{"formula": "Se (elemental selenium)", "sg": "C2/c", "xc": "HSE06+D3(BJ)", "remark": "doubtful: the cell may not be fully relaxed", "calculated VBM–CBM gap [eV]": 1.77, "experiment": "Se (P3121): band gap = 1.8 eV (0 K)"}